reactant complex of the gas-phase ligand exchange MoHCp(CO)3 + Zn(C2H5)2 → Mo(C2H5)Cp(CO)3 + ZnH(C2H5), singlet by PW6B95-D3(BJ)//ωB97X-D3(BJ) (remark: not checked against measurements) → relative enthalpy at 298 K (vs. separated reactants) -27.3 kJ mol⁻¹
amorphous Ga-Zn oxide (Ga:Zn = 2:1), Ga atom (bonded to 4 O; 3.57 Å from the defect) at interstitial H (charge -1; as H on metal; nearest metals Ga at 1.6 Å, Ga at 2.5 Å, Ga at 2.9 Å, Ga at 3.0 Å and Ga at 3.2 Å) by r2SCAN meta-GGA (remark: such values missed their lab check; a learned potential made the glass; usually not the lowest form at this charge) → C_Q (e²qQ/h) of ⁷¹Ga -17.0 MHz, quadrupole asymmetry parameter η 0.43